CrZrTi3N5 (space group Cm) by WC (remark: doubtful: the k-mesh, or the interpolation on it, may be too coarse) -> average DOS within approximately ±0.4 eV of the Fermi level 0.461 states/eV per atom
HgPdMgLi (space group F-43m), point defect Zn(Hg), site fraction 1/8 by rev-vdW-DF2 -> average DOS within approximately ±0.4 eV of the Fermi level 0.331 states/eV per atom